DFT results

[r²SCAN's bands fitted to HSE06's (with spin-orbit coupling)] Bi2Te2Se in R-3m, temperature: 600, bands: hse06, carriers: holes, doping: 19: E_g of the adopted band structure in HSE06 with spin-orbit interaction = 0.36 eV
[r²SCAN's bands fitted to HSE06's (with spin-orbit coupling)] Cu2InGaTe4 in I-4, tetragonal: E_g of the adopted band structure in HSE06 with spin-orbit interaction = 1.00 eV
[r²SCAN's bands fitted to HSE06's (with spin-orbit coupling)] BiSb3Te6 in R3m, rhombohedral: E_g of the adopted band structure in HSE06 with spin-orbit interaction = 0.12 eV
[r²SCAN's bands fitted to HSE06's (with spin-orbit coupling)] MgZn3O4 in Cm: E_g of the adopted band structure in HSE06 with spin-orbit interaction = 3.10 eV
[r²SCAN's bands fitted to HSE06's (with spin-orbit coupling)] ZnPdF6 in R-3, rhombohedral: E_g of the adopted band structure in HSE06 with spin-orbit interaction = 3.93 eV
[r²SCAN's bands fitted to HSE06's (with spin-orbit coupling)] Na2ZnO2 in P21/c, monoclinic: E_g of the adopted band structure in HSE06 with spin-orbit interaction = 3.09 eV
[r²SCAN's bands fitted to HSE06's (with spin-orbit coupling)] RbMg4P3 in P4/mmm, tetragonal: E_g of the adopted band structure in HSE06 with spin-orbit interaction = 1.92 eV
[r²SCAN's bands fitted to HSE06's (with spin-orbit coupling)] CdAlSbTe in R3m, rhombohedral: E_g of the adopted band structure in HSE06 with spin-orbit interaction = 1.74 eV
[r²SCAN's bands fitted to HSE06's (with spin-orbit coupling)] K2GeP2 in Ibam, orthorhombic: E_g of the adopted band structure in HSE06 with spin-orbit interaction = 1.91 eV
[r²SCAN's bands fitted to HSE06's (with spin-orbit coupling)] BiZnO3 in R3, rhombohedral: E_g of the adopted band structure in HSE06 with spin-orbit interaction = 1.46 eV
[r²SCAN's bands fitted to HSE06's (with spin-orbit coupling)] ScIn3S6 in I41/amd, tetragonal, temperature: 900, bands: hse06, carriers: holes, doping: 19: E_g of the adopted band structure in HSE06 with spin-orbit interaction = 1.80 eV
[r²SCAN's bands fitted to HSE06's (with spin-orbit coupling)] wurtzite-kesterite Ag2ZnSiS4: E_g of the adopted band structure in HSE06 with spin-orbit interaction = 2.92 eV
[r²SCAN's bands fitted to HSE06's (with spin-orbit coupling)] tetradymite (Bi2Te2S): E_g of the adopted band structure in HSE06 with spin-orbit interaction = 0.18 eV
[r²SCAN's bands fitted to HSE06's (with spin-orbit coupling)] CaBi2Se4 in R-3m, rhombohedral: E_g of the adopted band structure in HSE06 with spin-orbit interaction = 0.43 eV
[r²SCAN's bands fitted to HSE06's (with spin-orbit coupling)] BeGeAsP in Cc, monoclinic: E_g of the adopted band structure in HSE06 with spin-orbit interaction = 1.32 eV
[r²SCAN's bands fitted to HSE06's (with spin-orbit coupling)] MgGe2O3 in Pnma, orthorhombic: E_g of the adopted band structure in HSE06 with spin-orbit interaction = 2.28 eV